DFT results

We ran r2SCAN+rVV10 on P on W's site in 2H-WSe2 (P63/mmc) and found that its nearest-neighbour P–Se distance, charge state -1 is 2.38 Å and its displacement of P from the lattice site in charge state -1 is 0.81 Å.
When P at the Ge position (PGe) in cristobalite-like GeSe2 (I-42d, tetragonal) is calculated with r2SCAN+rVV10, the nearest-neighbour P–Se distance, charge state -1 is 2.32 Å and the displacement of P from the lattice site in charge state -1 is 0.46 Å.